Computed values

## Ga2AlAs3 [R3, no. 146], neutral Al vacancy defect (site 1 of 2), 48-site supercell
HSE results
calculated largest eigenvalue gap in the neighborhood of the Fermi level: 1.222 eV
calculated HOMO-LUMO energy gap ΔE_HL: 0.000 eV

## FeCo2Ga [P4/mmm, no. 123], neutral antisite Co on the Fe sublattice, 32-site supercell
PBEsol+DMFT results
maximum long-time d-shell magnetic moment in the paramagnetic phase: 2.516 μB
maximum short-time (τ = 0) d-shell moment: 2.738 μB

## Fe4GaAl5 [P4/mmm], (110) surface, 6.2 Å film
SevenNet-0 (machine-learned potential) results
γ_surf: 1.61 J/m²

## Mn2Fe10CoNi [Amm2, no. 38]
MEAM (force field) results
bulk modulus B_0: 171 GPa